{"formula": "MgZn3SeTe3", "sg": "Cm", "case": "(010) face, 4.3 Å thick", "xc": "BEEF-vdW", "ionization potential [eV]": 5.98}
{"formula": "Pb2HfRuO6", "sg": "I4/m", "case": "(100) face, 8.5 Å thick", "xc": "r2SCAN", "ionization potential [eV]": 4.77}
{"formula": "TiGeO4", "sg": "C2/m", "case": "(100) face, 14.0 Å thick", "xc": "r2SCAN", "ionization potential [eV]": 6.44}
{"formula": "ordered Cd0.5Zn0.5S", "sg": "Cm", "case": "(010) face, 3.9 Å thick", "xc": "PBEsol", "ionization potential [eV]": 5.99}
{"formula": "indium(III) telluride", "case": "aluminum substituting for indium (Al(In)) (site 1 of 2) in a sheet, sublattice concentration 1/14", "xc": "HSE12", "ionization potential [eV]": 5.28}
{"formula": "double perovskite strontium copper tungstate", "case": "(100) face, 8.0 Å thick", "xc": "HSE06", "ionization potential [eV]": 6.23}
{"formula": "Cs2YbCl4", "sg": "I4/mmm", "case": "(100) face, 10.6 Å thick", "xc": "HISS", "ionization potential [eV]": 4.31}
{"formula": "YIrO4", "sg": "P21/c", "case": "(001) face, 3.6 Å thick", "xc": "HSE06", "ionization potential [eV]": 6.06}
{"formula": "LiSrBi", "sg": "P4/nmm", "case": "(100) face, 12.0 Å thick", "xc": "PBEsol", "ionization potential [eV]": 3.48}
{"formula": "InAl2Sb3", "sg": "C2", "case": "(100) face, 6.7 Å thick", "xc": "HSE12", "ionization potential [eV]": 5.30}
{"formula": "AsP3", "case": "lead substituting for arsenic (Pb(As)) in a sheet, sublattice concentration 1/12", "xc": "r2SCAN+rVV10", "remark": "doubtful", "ionization potential [eV]": 5.47}
{"formula": "alpha-gallium fluoride", "case": "(10-10) face, 7.2 Å thick", "xc": "HISS", "ionization potential [eV]": 12.35}
{"formula": "CaMg2PBi", "sg": "P3m1", "case": "(11-20) face, 4.5 Å thick", "xc": "AM05", "ionization potential [eV]": 4.13}
{"formula": "Ca2NbN3", "sg": "C2/c", "case": "(001) face, 10.5 Å thick", "xc": "PBEsol", "ionization potential [eV]": 3.64}
{"formula": "Cs2PdH4", "sg": "P42/mnm", "case": "(100) surface, 6.1 Å film", "xc": "HSE06", "ionization potential [eV]": 4.80}
{"formula": "ordered CdS0.2Te0.8", "sg": "Imm2", "case": "(100) face, 9.0 Å thick", "xc": "r2SCAN", "ionization potential [eV]": 5.69}